Computed values

uncovered (0001) surface of the hexagonal phase of La₂O₃, ordered monolayer of the sulfonic acid C4H10O3S (R-SO3H → RSO3* + H*, R = butyl, H* on a surface anion), 2-molecule cell, 4.99 molecules/nm²
functional: rev-vdW-DF2
remark: this kind of calculation missed its lab check; includes a rearrangement of the surface
ML thickness (top atom of uncoated substrate to top atom of film, leaving out H): 7.6 Å

clean Co(0001) single-crystal surface, ordered monolayer of the carboxylic acid C13H10O2 (R-COOH → RCOO* + ½ H2, R = biphenyl-4-yl), 2-molecule cell, 4.76 molecules/nm²
functional: rev-vdW-DF2
remark: this kind of calculation missed its lab check
ML thickness (top atom of uncoated substrate to top atom of film, leaving out H): 11.2 Å